Q: What does HSE06 hybrid DFT give for the $\mathrm{Ir_{Si}}$ defect in 4H-SiC (4H polytype, charge -1, spin 1, on the hexagonal site of Si, about Cs symmetry, nucleus: C with 4 Si at 1.87 to 1.89 Å, 4.77 Å from the atom with the most spin, mean of 2 alike) (remark: the ground state is unsure)?
A: The principal ¹³C hyperfine value (smallest in size) is 10.2 MHz, the principal ¹³C hyperfine value (middle in size) is 10.2 MHz, the principal ¹³C hyperfine value (largest in size) is 12.7 MHz and the core-polarization part of the isotropic ¹³C hyperfine coupling is -0.61 MHz.

Task: estimate the HSE06 hybrid DFT result for the $\mathrm{N_{C}}$-$\mathrm{As_{C}}$ associate in cubic diamond (C) (charge +1, spin 1/2, about Cs symmetry, nucleus: C with 4 C at 1.53 to 1.54 Å, 3.71 Å from the atom with the most spin, mean of 2 alike).
Answer: principal ¹³C hyperfine value (smallest in size) 11.3 MHz, principal ¹³C hyperfine value (middle in size) 11.5 MHz, principal ¹³C hyperfine value (largest in size) 15.3 MHz and core-polarization part of the isotropic ¹³C hyperfine coupling -0.84 MHz

Task: estimate the HSE06 hybrid DFT result for the $\mathrm{N_{O}}$-$\mathrm{C_{N}}$ associate in sinoite (Si$_2$N$_2$O) (charge +1, spin 1/2, about C1 symmetry, nucleus: C with 1 N at 1.48 Å and 3 Si at 1.83 to 2.02 Å, part of the defect, 1.48 Å from the atom with the most spin).
Answer: principal ¹³C hyperfine value (smallest in size) -20.8 MHz, principal ¹³C hyperfine value (middle in size) -23.2 MHz, principal ¹³C hyperfine value (largest in size) 62.5 MHz and core-polarization part of the isotropic ¹³C hyperfine coupling -30.4 MHz

Task: estimate the HSE06 hybrid DFT result for C on B's site next to C on B's site in BN (F-43m) (charge -1, spin 1/2, about C1 symmetry, nucleus: C with 1 C at 1.45 Å and 3 N at 1.47 to 1.49 Å, part of the defect, 1.45 Å from the atom with the most spin) (remark: this charge is never the stable one).
Answer: principal ¹³C hyperfine value (smallest in size) -15.1 MHz, principal ¹³C hyperfine value (middle in size) -19.5 MHz, principal ¹³C hyperfine value (largest in size) -26.2 MHz and core-polarization part of the isotropic ¹³C hyperfine coupling 1.30 MHz

Q: What does HSE06 hybrid DFT give for C on O's site next to Sc on Hf's site in monoclinic HfO2 (P21/c) (charge 0, spin 1/2, on the O site with 3 Hf at a mean 2.08 Å, about C1 symmetry, nucleus: C with 1 O at 1.39 Å, 2 Hf at 2.25 to 2.49 Å and 1 Sc at 2.29 Å, part of the defect and with the most spin)?
A: The principal ¹³C hyperfine value (smallest in size) is -1.14 MHz, the principal ¹³C hyperfine value (middle in size) is 8.45 MHz, the principal ¹³C hyperfine value (largest in size) is 183 MHz and the core-polarization part of the isotropic ¹³C hyperfine coupling is -70.6 MHz.

Task: estimate the HSE06 hybrid DFT result for the $\mathrm{C_{P}}$-$\mathrm{C_{P}}$ associate in cubic InP (F$\bar{4}$3m, no. 216) (charge +1, spin 1/2, about Cs symmetry, nucleus: C with 1 C at 1.26 Å and 3 In at 2.34 to 2.57 Å, part of the defect, 5.12 Å from the atom with the most spin) (remark: this charge is never the stable one).
Answer: principal ¹³C hyperfine value (smallest in size) -1.06 MHz, principal ¹³C hyperfine value (middle in size) -1.06 MHz, principal ¹³C hyperfine value (largest in size) -1.06 MHz and core-polarization part of the isotropic ¹³C hyperfine coupling 0.09 MHz

Task: estimate the HSE06 hybrid DFT result for the $\mathrm{Ga_{Al}}$-$\mathrm{C_{O}}$ associate in corundum (Al$_2$O$_3$) (charge +3, spin 1/2, about C1 symmetry, nucleus: C with 2 O at 1.40 to 1.42 Å, 1 Ga at 2.12 Å and 1 Al at 2.16 Å, part of the defect and with the most spin).
Answer: principal ¹³C hyperfine value (smallest in size) 24.7 MHz, principal ¹³C hyperfine value (middle in size) 27.7 MHz, principal ¹³C hyperfine value (largest in size) 233 MHz and core-polarization part of the isotropic ¹³C hyperfine coupling -78.4 MHz